DFT results

Formula & Space group & System & Theory & Result \\
\hline
(1 1 3) tetragonal MgZnS$_{2}$ surface & P$\bar{4}$m2 & - & r2SCAN & specific surface energy 0.78 J/m^2 \\
LaGeH & Pnma & (211) surface & r2SCAN & WF 3.32 eV \\
orthorhombic Fe$_{2}$Mo$_{3}$O$_{12}$ & - & - & r2SCAN+U, with HSE06's ε∞ & highest Γ-point phonon frequency including LO–TO splitting 1004 cm^-1; static birefringence Δn(0) 0.142 \\
orthorhombic SrZnGa & Imm2 & - & r2SCAN & total magnetic moment per atom 0.00 μB per atom \\
orthorhombic Mn$_{3}$OF$_{5}$ & Cmmm & - & r2SCAN & ΔH$_{f}$ -2.72 eV per atom \\
hexagonal Sr$_{2}$ZnSbP & P$\bar{6}$m2 & - & r2SCAN+rVV10 & average volume per atom 28.1 A^3/atom \\
(1 1 $\bar{1}$) monoclinic AgSn$_{2}$As$_{3}$ surface & Cc & - & r2SCAN+rVV10 & specific surface energy 0.65 J/m^2 \\
trigonal Li$_{3}$Pd$_{4}$Cu$_{2}$ & P$\bar{3}$m1 & - & r2SCAN & line resistivity at 8 nm linewidth and 300 K (square cross-section, r2SCAN with any spin-orbit coupling correction) 19.0 micro-ohm cm; Drude relaxation time at 300 K 31.7 fs; phonon-limited resistivity at 77 K from the Ziman formula (r2SCAN, including any spin-orbit correction) 1.08 micro-ohm cm; intraband plasma energy at the r2SCAN level 4.69 eV; temperature coefficient of the phonon-limited resistivity at 300 K (r2SCAN, with any spin-orbit correction) 0.377 % per K; resistivity anisotropy ρ$_{max}$/ρ$_{min}$ (r2SCAN, with any spin-orbit correction) 1.01 \\
rhombohedral Al$_{8}$BC$_{5}$ & R$\bar{3}$m & - & r2SCAN+rVV10 & crystal density 2.90 g/cm3; formation energy ΔE$_{cp}$ relative to the most competing phases 59 meV atom⁻¹; cohesive energy per atom 5.51 eV per atom; N(E$_{F}$) 0.23 per eV per atom \\
tetragonal GeVO$_{4}$ & I4$_{1}$md & - & r2SCAN & computed band gap 0.91 eV \\
rhombohedral Ba$_{2}$LuBiO$_{6}$ & R$\bar{3}$ & - & r2SCAN & high-frequency relative permittivity 4.60; lowest optical phonon frequency ω$_{opt}$(Γ) 20 cm^-1; highest Γ-point phonon frequency including LO–TO splitting 687 cm^-1; lowest polar transverse optical phonon frequency ω$_{TO}$ 95 cm^-1; static birefringence Δn(0) 0.49 \\
Ti4GeN2 & Cmcm & - & r2SCAN & ΔH$_{f}$ -1.41 eV per atom \\